Calculated properties

compound & symmetry & case & measured & functional & remark & result \\
\hline
NaGaW2O8 & P-3m1 & - & - & LDA & doubtful & harmonic average of the effective mass of holes over crystal directions 2.670 m0 \\
Si₃Ge₄ & C2/m, no. 12 & at 1 GPa & - & SCAN & - & harmonic average of the effective mass of holes over crystal directions 0.152 m0 \\
SrAl2O4 & P21 & -1.5% biaxial strain in the (100) plane, other dimensions held & - & PBEsol & doubtful & harmonic average of the effective mass of holes over crystal directions 7.088 m0 \\
IrBiSe & P2₁3, no. 198 & +1.6% uniaxial strain along [111], other dimensions held & - & PBEsol & - & harmonic average of the effective mass of holes over crystal directions 0.339 m0; ΔE vs. the undeformed cell 3.484 meV/atom; uniaxial stress (tension positive) 3.371 GPa \\
Cu2CdGeSe3Te & Cm & - & - & TASK & - & harmonic average of the effective mass of holes over crystal directions 0.280 m0 \\
B₅P₂AsSb₂ & R3m, no. 160 & - & - & r2SCAN & doubtful: the gap is so narrow that the bands may be inverted & harmonic average of the effective mass of holes over crystal directions 0.347 m0 \\
PbSnMgSe₃ & I4mm, no. 107 & - & - & r2SCAN & - & harmonic average of the effective mass of holes over crystal directions 0.204 m0 \\
C₁₃H₁₀N₄O₅ & C2, no. 5 & at 1.5 GPa & - & r2SCAN+D3(BJ) & doubtful & harmonic average of the effective mass of holes over crystal directions 2.748 m0 \\
4H-ZnS & - & - & ZnS (phase not stated): hole mass 0.59 m_e & vdW-DF2 & - & harmonic average of the effective mass of holes over crystal directions 0.393 m0 \\
BaYAlO4 & I4mm & - & - & r2SCAN & - & harmonic average of the effective mass of holes over crystal directions 1.444 m0; G_VRH 76.41 GPa; isotropic Young's modulus in the Voigt–Reuss–Hill (VRH) scheme 191.1 GPa; C11 233.5 GPa; C12 119.9 GPa \\
Mg₂Zn₃S₂Te₃ & R3m, no. 160 & -2% uniaxial strain along [1-100] & - & r2SCAN & - & harmonic average of the effective mass of holes over crystal directions 0.327 m0; ΔE vs. the undeformed cell 2.155 meV/atom; uniaxial stress (tension positive) -1.234 GPa \\
InAlO₃ & R3c, no. 161 & -1.5% biaxial strain in the (0001) plane, other dimensions held & - & SCAN & - & harmonic average of the effective mass of holes over crystal directions 2.256 m0; ΔE vs. the undeformed cell 9.669 meV/atom; ⟨σ∥⟩ (tension positive) -9.417 GPa \\
NaIn2Br3 & C2/m & C2 order with 50% unlike pairs & - & r2SCAN & - & harmonic average of the effective mass of holes over crystal directions 0.609 m0; total energy with respect to the Immm-ordered phase 0.335 meV/atom \\
tetragonal SrHfO₃ & - & -1.5% uniaxial strain along [110] & - & r2SCAN & doubtful & harmonic average of the effective mass of holes over crystal directions 2.317 m0 \\
cubic Hf₃N₄ & - & -2.4% uniaxial strain along [111] & - & GLLB-SC & - & harmonic average of the effective mass of holes over crystal directions 0.618 m0 \\
In₅Al₂P₅As₂ & Imm2, no. 44 & - & - & r2SCAN & - & harmonic average of the effective mass of holes over crystal directions 0.235 m0 \\
Ga₅Al₃Se₅S₃ & P3m1, no. 156 & at 1.5 GPa & - & rev-vdW-DF2 & - & harmonic average of the effective mass of holes over crystal directions 0.368 m0 \\
TlGaF6 & R-3 & - & - & vdW-DF-cx & doubtful & harmonic average of the effective mass of holes over crystal directions 3.323 m0 \\
SrMg2As2O8 & R-3 & - & - & PBEsol & - & harmonic average of the effective mass of holes over crystal directions 2.804 m0 \\
Sc₄Se₃Te₃ & R-3m, no. 166 & - & - & r2SCAN+D3(BJ) & - & harmonic average of the effective mass of holes over crystal directions 0.332 m0 \\
Mg2SnSe4 & I-42m & - & - & SG4 & - & harmonic average of the effective mass of holes over crystal directions 0.531 m0; G_VRH 10.25 GPa; isotropic Young's modulus in the Voigt–Reuss–Hill (VRH) scheme 26.87 GPa; C11 32.06 GPa; C12 14.27 GPa \\
SrSnZr2O6 & R3 & at 4 GPa & - & PBEsol & - & harmonic average of the effective mass of holes over crystal directions 2.559 m0 \\
In₃AlP₂Sb₂ & Cm, no. 8 & - & - & r2SCAN & doubtful & harmonic average of the effective mass of holes over crystal directions 0.352 m0 \\
LuAlH₆ & R-3m, no. 166 & at 4 GPa & - & LDA & doubtful & harmonic average of the effective mass of holes over crystal directions 0.355 m0 \\
K₄Ag₃AuZr₂S₈ & C2, no. 5 & +1.6% uniaxial strain along [001], other dimensions held & - & HSE06 & doubtful & harmonic average of the effective mass of holes over crystal directions 0.748 m0 \\
C₆H₁₃ClN₂ & Cmc2₁, no. 36 & - & - & r2SCAN+D4 & doubtful & harmonic average of the effective mass of holes over crystal directions 7.145 m0 \\
C₈H₁₀ & P2₁/c, no. 14 & - & - & rVV10 & doubtful & harmonic average of the effective mass of holes over crystal directions 5.579 m0 \\
SnSc₂Se₄ & R-3m, no. 166 & - & - & LDA & - & harmonic average of the effective mass of holes over crystal directions 0.564 m0 \\
C₈H₁₈As₂O₄ & C2/m, no. 12 & at 4 GPa & - & HSE06+D3 & doubtful & harmonic average of the effective mass of holes over crystal directions 3.870 m0 \\
vacancy-ordered double perovskite Rb₂SeBr₆ & - & +2.4% uniaxial strain along [111] & - & PBEsol & doubtful & harmonic average of the effective mass of holes over crystal directions 1.013 m0 \\
CH3I & P21/c & - & - & SOGGA11 & - & harmonic average of the effective mass of holes over crystal directions 2.390 m0 \\
YGa₆As₇ & R3m, no. 160 & - & - & r2SCAN & - & harmonic average of the effective mass of holes over crystal directions 0.200 m0 \\